crystal	system	method	result
Si(100)-(2×1) with 0.5 ML NH$_{2}$ and 0.5 ML H, one of each on every dimer, NH$_{2}$ on the same side of every dimer in the row	recoil ejection of Si from the surface, single MD trajectory, 13.48 eV outward normal recoil of Si (4 Si-Si surface bonds, depth 3.49 Å below the top atom), cell area 1.18 nm², 0 K	r2SCAN molecular dynamics	Si restoring force (t = 56.91 fs) 1.01 eV/Å; Si restoring force (t = 67.41 fs) 1.00 eV/Å; Si restoring force (t = 80.35 fs) 0.77 eV/Å; Si restoring force (t = 95.35 fs) 0.55 eV/Å; Si restoring force (t = 109.57 fs) 0.29 eV/Å
α-cristobalite SiO2(101) with 4.9 F per nm²	recoil ejection of Si from the surface, kick along the outward normal to the Si atom, which has 4 Si-O bonds to the surface and lies 2.44 Å below the highest atom, 1.63 nm² cell at 0 K, one trajectory after a recoil of 32.23 eV	r2SCAN molecular dynamics	Si restoring force (t = 3.71 fs) 13.35 eV/Å; Si restoring force (t = 7.8 fs) 4.57 eV/Å; Si restoring force (t = 11.4 fs) 6.51 eV/Å; Si restoring force (t = 16.03 fs) 7.77 eV/Å; Si restoring force (t = 21.25 fs) 6.54 eV/Å; Si restoring force (t = 27.21 fs) 6.21 eV/Å